| Formula | Space group | Case | Functional | Remark | Result |
|---|---|---|---|---|---|
| Pb2Hf2N3F3 | Pmmm, no. 47 | at a pressure of 4 GPa | r2SCAN+rVV10 | - | average volume per atom 14.2 A^3/atom |
| In2Ga4Sb3As3 | P3m1, no. 156 | - | PET-OMat-S (machine-learned potential) | - | G_VRH 26.73 GPa; VRH Young's modulus 67.33 GPa; elastic constant C11 84.04 GPa; elastic constant C12 31.26 GPa; elastic constant C13 22.66 GPa; elastic constant C33 98.53 GPa |
| ScInN2 | P-3m1, no. 164 | uniaxial strain ε = -2.4% along [0001] | PBE | - | energy difference ΔE with respect to the unstrained lattice 7.343 meV/atom; longitudinal stress in uniaxial tension (+) or compression (−) -7.748 GPa |
| Ga2AlAsSb2 | P3m1 | - | PBEsol | - | unit-cell parameter a 4.235 angstrom; cell length c 10.35 angstrom; density 5.010 g/cm^3; mean nearest-neighbour distance 2.554 angstrom; d_min(Sb–first shell) 2.613 angstrom; longest Sb–neighbour distance in the first coordination sphere 2.648 angstrom |
| Pb3HgVP4 | P-43m, no. 215 | at a pressure of 8 GPa | r2SCAN | - | theoretical Eg 0.00 eV |
| TaRu2Ag | Fm-3m | - | RPBE | - | average volume per atom 15.9 A^3/atom |
| BaSrHf2O6 | Fm-3m, no. 225 | - | PET-OMat-S (machine-learned potential) | - | vL (polycrystal) 6.142 km/s; transverse acoustic velocity vT in polycrystalline form 3.579 km/s; Debye temperature ΘD from the average sound velocity 484.7 K |
| B2NAs | Cmm2, no. 35 | - | PBE+D3 | doubtful: it includes the strain energy of another functional's geometry | ΔEf 0.09 eV atom⁻¹ |